crystal & space group & theory & mean density of states in a window of roughly ±0.4 eV centred on E_F [states/eV per atom] \\
\hline
Mo5N8Nb3 & Pmm2, #25 & PBE & 0.339 \\